{"compound": "ScIn2N3(10-10) surface", "space_group": "P-3m1", "system": "d_slab = 11.3 Å", "method": "hybrid DFT (HSE06)", "WF [eV]": 5.0}
{"compound": "BaV3O8", "space_group": "P2_1/m", "system": "K_Ba, 1 in every 4 substituted", "method": "PBE0", "theoretical energy separation between the highest filled and lowest empty states [eV]": 1.571, "net μ_spin per cell [Bohr magnetons]": 3, "maximum local spin moment [Bohr magnetons]": 0.744}
{"compound": "Hf2CoSn(100) surface", "space_group": "P2_1/m", "system": "d_slab = 10.9 Å", "method": "hybrid DFT (HSE06)", "remark": "doubtful: it includes the strain energy of another functional's geometry", "surface energy [J/m^2]": 1.4}
{"compound": "1T-hafnium disulfide", "system": "2D form, 1 monolayer", "method": "rev-vdW-DF2", "VBM depth below vacuum [eV]": 6.5}
{"compound": "niobium pentoxide (Nb2O5)", "space_group": "Pmmn", "method": "SOGGA", "harmonic mean of the directional hole effective masses [m_e]": 2.183}
{"compound": "Ca2AsH(100) surface", "space_group": "P4/nmm", "system": "d_slab = 4.4 Å", "method": "r2SCAN+D3(BJ)", "theoretical VBM–CBM gap [eV]": 2.2}
{"compound": "Nb4SnSe8", "space_group": "F-43m", "system": "Sb_Sn, 1 in every 4 substituted", "method": "TM", "remark": "doubtful: the moment doesn't fit the electron count, so bands are partly filled on this k-mesh", "net μ_spin per cell [Bohr magnetons]": 1.291, "maximum local spin moment [Bohr magnetons]": 0.330}
{"compound": "Ruddlesden-Popper strontium orthotitanate", "space_group": "I4/mmm", "system": "Ta_Ti, 1 in every 9 substituted", "method": "r2SCAN+D3(BJ)", "remark": "doubtful", "net μ_spin per cell [Bohr magnetons]": 0.111, "maximum local spin moment [Bohr magnetons]": 0.011}
{"compound": "chromium disulfide (CrS2)", "space_group": "R3m", "method": "rVV10", "conduction-band effective mass [m_e]": 1.37}
{"compound": "LiAgGa2S4", "space_group": "I-4", "system": "Au_Ag, 1 in every 4 substituted", "method": "DD-RSH-CAM", "theoretical maximum gap around the Fermi energy [eV]": 3.399, "theoretical energy separation between the highest filled and lowest empty states [eV]": 3.399}
{"compound": "Pd4Al", "space_group": "P213", "method": "hybrid DFT (HSE06)", "average DOS within approximately ±0.4 eV of the Fermi level [states/eV per atom]": 0.352}
{"compound": "CaAg2GeS4(100) surface", "space_group": "I222", "system": "d_slab = 6.8 Å", "method": "rev-vdW-DF2", "theoretical VBM–CBM gap [eV]": 1.3}
{"compound": "Cr2Co", "space_group": "I4/mmm", "system": "neutral Cr_Co, periodic cell with 27 atoms", "method": "DFT (r2SCAN)", "average DOS within approximately ±0.4 eV of the Fermi level [states/eV per atom]": 0.887}
{"compound": "RhCu5", "space_group": "P4/mmm", "system": "(110) surface, 7.3 Å film", "method": "DFT (r2SCAN)", "mean nearest-neighbour (NN) spacing [Å]": 2.483, "z_max − z_min of the slab's atomic positions [Å]": 5.565, "shortest nearest-neighbor distance [Å]": 2.463}
{"compound": "A15 triniobium aluminide", "system": "Re_Al, 1 in every 8 substituted", "method": "DFT (PBEsol)", "substitution energy E_sub [eV]": -0.4}
{"compound": "K2CdGeO4", "space_group": "I-4", "system": "Pb_Ge, 1 in every 4 substituted", "method": "DD-RSH-CAM", "theoretical maximum gap around the Fermi energy [eV]": 5.246, "theoretical energy separation between the highest filled and lowest empty states [eV]": 5.246}
{"compound": "Fe3Pd4Ni2", "space_group": "C2/m", "method": "DFT (r2SCAN)", "average volume per atom [Å³ per atom]": 13}
{"compound": "Sr2Zn4GeSi3", "space_group": "P-4m2", "method": "HSEsol", "average DOS within approximately ±0.4 eV of the Fermi level [states/eV per atom]": 0.172}
{"compound": "Zr2AuGe2(100) surface", "space_group": "P4/mbm", "system": "d_slab = 10.2 Å", "method": "DFT (PBEsol)", "average DOS within approximately ±0.2 eV of the Fermi level [states/eV per atom]": 0.695}
{"compound": "La2Pd2Cu", "space_group": "C2/m", "system": "Ag substituting for Cu, 1 in 6", "method": "TM", "average DOS within approximately ±0.4 eV of the Fermi level [states/eV per atom]": 0.756}
{"compound": "Zr4CN3", "space_group": "P4/mmm", "system": "S substituting for C, 1 in 4", "method": "SevenNet-0 (machine-learned potential)", "substitution energy E_sub [eV]": 0.0}
{"compound": "CaLaCuGa", "system": "(110) film, about 10 Å thick, with Ba for the outermost Ca", "method": "DFT (PBEsol)", "mean nearest-neighbour (NN) spacing [Å]": 2.948, "vertical distance between the top and bottom atoms [Å]": 9.431, "nearest-neighbour distance from a substitution site to the rest of the slab [Å]": 3.310}
{"compound": "Zr3InN2", "space_group": "P6_3/mmc", "system": "neutral V_Zr (3-fold site), periodic cell with 36 atoms", "method": "SG4", "average DOS within approximately ±0.4 eV of the Fermi level [states/eV per atom]": 0.428}
{"compound": "VCr", "space_group": "Imma", "method": "rMGGAC", "theoretical VBM–CBM gap [eV]": 0.0}
{"compound": "Nb2PtNi", "space_group": "P4/mmm", "method": "optPBE-vdW", "average DOS within approximately ±0.4 eV of the Fermi level [states/eV per atom]": 0.752}
{"compound": "Sn4PtS9Se", "space_group": "Cm", "system": "2D form, 1 monolayer", "method": "DFT-LDA", "theoretical VBM–CBM gap [eV]": 1.5}
{"compound": "WTiSiGe3(100) surface", "space_group": "C2", "system": "d_slab = 8.4 Å", "method": "DFT (r2SCAN)", "surface energy [J/m^2]": 1.4}
{"compound": "ScIn2AlN4", "space_group": "Pm", "method": "DFT (PBEsol)", "a [Å]": 5.461, "lattice constant b [Å]": 3.406, "c-axis lattice parameter [Å]": 5.929, "theoretical density [g/cm3]": 5.384, "mean nearest-neighbour (NN) spacing [Å]": 2.006, "lattice parameter β (conventional cell) [degrees]": 90.12}
{"compound": "K2In2I5Br", "space_group": "P1", "method": "hybrid DFT (HSE06)", "average distance d_avg from Br to the 4 nearest atoms [Å]": 3.246}
{"compound": "SnGeSeTe(010) surface", "space_group": "R3m", "system": "d_slab = 6.3 Å", "method": "HISS", "VBM depth below vacuum [eV]": 4.8}
{"compound": "HfTaVC2", "space_group": "R3m", "system": "Si substituting for C (next to 3 Ta and 3 V), 1 in 14", "method": "PET-MAD-S 1.6 (machine-learned potential)", "substitution energy E_sub [eV]": 2.6}
{"compound": "InAlP2", "space_group": "Aem2", "system": "Pb substituting for In (site 1 of 2), 1 in 8", "method": "PET-MAD-S 1.6 (machine-learned potential)", "substitution energy E_sub [eV]": 1.4}